Formula & Case & Method & Remark & Ionization potential (IP) [eV] \\
\hline
Pb2SSe & sheet, +1.6% biaxial strain in its plane & DFT-r2SCAN & doubtful & 4.71 \\